{"formula": "C3H8CaNO7P", "sg": "P21", "xc": "r²SCAN+rVV10", "mean Bader charge (Ca) [e]": 1.66, "mean Bader charge (C) [e]": 0.85, "mean Bader charge (P) [e]": 3.85, "mean Bader charge (O) [e]": -1.42, "mean Bader charge (N) [e]": -1.16, "mean Bader charge (H) [e]": 0.38}
{"formula": "AgRhIO6", "sg": "P-31c", "xc": "r2SCAN", "calculated whole band gap of the insulating spin [eV]": 1.55}